Calculated properties

At the DFT (PBEsol) level, MgHg2STeSe in Cm shows an energy of mixing from MgHg2STe2 and MgHg2SSe2 in the P3m1 structure of 2.526 meV/atom.